DFT results

crystal, space group, case, functional, remark, result
sulvanite-type Cu3NbS4, -, -, GW (G0W0@PBE), "doubtful: the step to a band edge, which was taken from another method's bands, may not hold here", theoretical minimum direct band gap 2.867 eV
ordered Cs0.5Rb0.5SnCl3, "P4/mmm, no. 123", under an applied pressure of 2 GPa, DFT (PBEsol), -, atomic volume 31 Å³ per atom
Sc2GaAlO6, P-6m2, -, DFT (PBEsol), -, unit-cell parameter a 3.254 Å; unit cell dimension c 11.61 Å; volumetric mass density 4.408 g/cm^3; nearest-neighbor distance averaged over all atoms 1.939 Å; shortest O–neighbor distance in the first coordination shell 1.857 Å; distance from O to its farthest first-shell neighbor 2.126 Å
Cu3NbSe3S, "R3m, no. 160", (11-20)-plane biaxial strain: +1%, RPBE, -, hole effective mass (harmonic mean over directions) 0.655 m0